Within r2SCAN, CuNi2Sn3Zr3 (P3m1) is found to have a crystallographic density Dx of 7.74 g/cc, a signed distance to the hull of all other phases (positive above) of 26 meV per atom, an atomisation energy per atom of 5.07 eV per atom and an electronic density of states at the Fermi level N(EF) of 0.32 per eV per atom.
AlO4Ta (I4_1md) was studied in r2SCAN, where its crystallographic density Dx equals 7.30 g/cc, its signed distance to the hull of all other phases (positive above) equals 42 meV per atom and its atomisation energy per atom equals 6.99 eV per atom. Experimentally, AlO4Ta (alumotantite, Pbcn) has a density of 7.47 g/cm³.
P2Pd (Pa-3) was studied in r2SCAN, where its crystallographic density Dx equals 5.91 g/cc, its signed distance to the hull of all other phases (positive above) equals 59 meV per atom and its atomisation energy per atom equals 4.06 eV per atom. Experiment gives P2Pd (monoclinic, C2/c) a density of 5.631 g/cm³ (single crystal, X-ray density, single-crystal X-ray diffraction).
Within r2SCAN+rVV10, HgTe (Pa-3) is found to have a crystallographic density Dx of 8.70 g/cc, a signed distance to the hull of all other phases (positive above) of 43 meV per atom, an atomisation energy per atom of 1.74 eV per atom and an electronic density of states at the Fermi level N(EF) of 0.01 per eV per atom. Experimentally, HgTe (F-43m) has a cohesive energy of 295 kJ/mol (heats of formation). Experimentally, HgTe (zincblende, F-43m) has a density of 8.076 g/cm³ (300 K).
Ca4N3Zr (P2_1/m) was studied in r2SCAN, where its crystallographic density Dx equals 3.12 g/cc, its signed distance to the hull of all other phases (positive above) equals 48 meV per atom and its atomisation energy per atom equals 4.72 eV per atom.
Within r2SCAN, Bi2GeO5 (Cmc2_1) is found to have a crystallographic density Dx of 8.09 g/cc, a signed distance to the hull of all other phases (positive above) of 8 meV per atom and an atomisation energy per atom of 4.36 eV per atom.
Au5Si3 (Pnc2) was studied in PBEsol, where its crystallographic density Dx equals 12.50 g/cc, its signed distance to the hull of all other phases (positive above) equals 22 meV per atom and its electronic density of states at the Fermi level N(EF) equals 0.29 per eV per atom.
SrNiO3 (R32) was studied in r2SCAN+U+rVV10, where its crystallographic density Dx equals 5.65 g/cc and its signed distance to the hull of all other phases (positive above) equals 54 meV per atom.
Within r2SCAN, B2Pd5 (C2/c) is found to have a crystallographic density Dx of 10.56 g/cc, a signed distance to the hull of all other phases (positive above) of 8 meV per atom, an atomisation energy per atom of 4.95 eV per atom and an electronic density of states at the Fermi level N(EF) of 0.31 per eV per atom. Experiment gives it a density of 10.684 g/cm³ (X-ray).
Within r2SCAN, Ba2GaPSe2 (Pnma) is found to have a crystallographic density Dx of 5.03 g/cc, a signed distance to the hull of all other phases (positive above) of 171 meV per atom and an atomisation energy per atom of 4.16 eV per atom.
LiNbO3-type O3TiZn (R3c) was studied in r2SCAN+U, where its crystallographic density Dx equals 5.21 g/cc and its signed distance to the hull of all other phases (positive above) equals 37 meV per atom. Experimentally, O3TiZn (R-3) has a density of 5.12 g/cm³ (298 K).
Within r2SCAN+U, NpO4Pr2Se (R-3m) is found to have a crystallographic density Dx of 7.85 g/cc and a signed distance to the hull of all other phases (positive above) of 24 meV per atom.
ZnAlSbTe (I212121) was studied in r2SCAN, where its crystallographic density Dx equals 4.87 g/cc and its atomisation energy per atom equals 2.85 eV per atom.
BiO6TeV (P2_12_12) was studied in r2SCAN, where its crystallographic density Dx equals 5.57 g/cc, its signed distance to the hull of all other phases (positive above) equals 118 meV per atom and its atomisation energy per atom equals 4.56 eV per atom.
Within r2SCAN+U, SrCu10O6 (Aea2) is found to have a crystallographic density Dx of 5.67 g/cc and a signed distance to the hull of all other phases (positive above) of 27 meV per atom.
Within r2SCAN, AlGaI4 (Pnna) is found to have a crystallographic density Dx of 3.98 g/cc, a signed distance to the hull of all other phases (positive above) of 5 meV per atom and an atomisation energy per atom of 2.56 eV per atom.